First-principles data

We ran transition-state theory on ωB97M-V//r2SCAN+rVV10 on the reaction O-H* + SiH3(NiPr2) → O-SiH2(NiPr2)* + H2 (SiH3(NiPr2) = (diisopropylamino)silane) on amorphous SiO<sub>2</sub> film surface with an areal OH density of 4.1/nm² (supercell area 1.45 nm², p<sub>gas</sub> = 10 Pa) (remark: r2SCAN+rVV10 missed its lab check on sticking probabilities; one patch of a glass that a learned potential made; the adsorbed and transition states count from slightly different forms of the surface; the slab has a lower form; with estimated vibrations) and found that its log10 of the rate constant from the adsorbed state in s⁻¹ at 250 °C is -4.4.